Calculated properties

YAl4N5 (C2/m), (100) surface, 8.7 Å film by DFT-r2SCAN => IP 4.93 eV
thallium gallium ditelluride (TlGaTe2) (I4/mcm, no. 140), (101) surface, film thickness 5.3 Å by DFT-PBE => electron affinity (EA) 3.94 eV
RuCuAl4 (R-3m) by revPBE => N(E) within ~0.4 eV of EF 0.404 states/eV per atom
InGaAlPAs2 (Cc) by HSE06@PBE => calculated bandgap energy 1.74 eV
RuCoNiAl3 (P3m1, no. 156) by DFT-PBE => N(E) within ~0.4 eV of EF 0.416 states/eV per atom, shear modulus (VRH average) 91.06 GPa, aggregate Young's modulus Y (VRH) 233.8 GPa, c11 319.3 GPa, c12 118.6 GPa, c13 98.46 GPa
K2SbNbO6 (P4/mmm, no. 123), Hf substitutional on Nb, on 1 of 4 sublattice sites by DFT-PBEsol => calculated largest gap near EF 0.683 eV, calculated energy of the lowest unoccupied state relative to the highest occupied state 0.000 eV
zinc-blende aluminium antimonide, neutral Sb on the Al site, 32-site supercell, μ_Al at the Al-rich limit by SevenNet-l3i5 (machine-learned potential) => formation energy E_f 1.81 eV
TiW2SnS8 (C2/m, no. 12) by GFN1-xTB (tight binding) => V/N 18.5 A^3/atom
Li4Mg8Ga3Ag (Pm-3m, no. 221) by DFT-PBE => V/N 18.6 A^3/atom
TaW2MoN4 (P3m1) by WC => N(E) within ~0.2 eV of EF 0.325 states/eV per atom
AuCu3-type YPt3, Ni substitutional on Pt, on 1 of 24 sublattice sites by DFT-PBE (remark: doubtful) => N(E) within ~0.4 eV of EF 0.627 states/eV per atom
Ga2Al4As2PSb3 (Pm, no. 6) by DFT-PBEsol => lattice parameter a 7.180 Å, b-axis length 4.152 Å, c-axis lattice parameter 10.18 Å
TaW2N3 (P-6m2, no. 187) by DFT-r2SCAN => N(E) within ~0.4 eV of EF 0.435 states/eV per atom
bismuth arsenide (BiAs) (R3m, no. 160), neutral missing As atom, 32-site supercell, μ_As at the As-rich limit by DFT-PBEsol => formation energy E_f 1.21 eV
Si5C4Ge (Cm, no. 8), neutral missing C atom (site 2 of 2), pure-element reservoirs, 30-atom supercell by DFT-PBE => formation energy E_f 3.14 eV
Sn2Ge2Te3Se, two-dimensional structure by PET-MAD-S 1.6 (machine-learned potential) => ΔEf -0.10 eV atom⁻¹
vanadium(IV) oxide (VO2) (Pnma, no. 62), (010) surface, film thickness 3.8 Å by DFT-PBEsol => net magnetization 0.33 μB per atom
orthorhombic antiperovskite Ca3NAs(001), film thickness 6.7 Å by DFT-PBEsol => IP 2.19 eV
yttrium(III) oxide (Y2O3) (R-3c, no. 167), (0001) surface, film thickness 10.0 Å by DFT-PBE => calculated min. direct gap 2.418 eV; vs experiment: bulk Y2O3 (Ia-3): band gap 5.5 eV
MgCdZn4O6(010) (Cm, no. 8), film thickness 15.1 Å by DFT-PBE => ⟨dNN⟩ 1.984 Å, film thickness (nucleus to nucleus) 13.89 Å, min. internuclear distance 1.872 Å
perovskite barium tin oxide, Rb substitutional on Ba, on 1 of 7 sublattice sites by DFT-PBE (remark: doubtful: it includes the strain energy of another functional's geometry) => substitution energy 4.54 eV
Al5Ga3PAs7 (Cm, no. 8) by DFT-r2SCAN => ΔEf -0.57 eV atom⁻¹
Ge2TeSe (R3m) by PET-OMat-S (machine-learned potential) => ΔEf -0.15 eV atom⁻¹
Ga2Al2GeO8(001) (C2/m, no. 12), film thickness 7.6 Å by DFT-PBEsol => ⟨dNN⟩ 1.820 Å, film thickness (nucleus to nucleus) 6.919 Å, min. internuclear distance 1.745 Å
PdNiGe2(100) (Pmn21, no. 31), film thickness 5.3 Å by PBE+rVV10L => work function φ 4.42 eV
2H-molybdenum(IV) sulfide (P63/mmc, no. 194), Fe substitutional on Mo, on 1 of 8 sublattice sites by DFT (LDA) => net magnetic moment of the simulation cell (spin only) 2 μ_B, largest single-site spin moment (m_max) 1.710 μ_B
4H-tin(IV) sulfide (P63mc, no. 186) by PBE+D3(BJ) => V/N 22.6 A^3/atom
Al2NP(11-20) (R3m, no. 160), film thickness 5.2 Å by DFT-HSE06 => calculated min. direct gap 1.617 eV
GeSi3(11-20) (R3m, no. 160), slab thickness 3.9 Å, H-passivated by MS2 => electron affinity (EA) 2.75 eV
1T-titanium(IV) selenide, two-dimensional structure, 1 layer thick by r2SCAN+D3(BJ) => ΔEf -1.21 eV atom⁻¹
HfTaSi (Amm2, no. 38) by DFT-PBE (remark: doubtful: the average over energy may be far from the value at the Fermi level itself, and can even change the other way) => N(E) within ~0.4 eV of EF 0.675 states/eV per atom
γ-indium(II) selenide (R3m, no. 160), two-dimensional structure, 1 layer thick by r2SCAN+D3(BJ) => calculated min. direct gap 2.101 eV; vs experiment: bulk InSe (rhombohedral, R3m): smallest direct gap 1.35 eV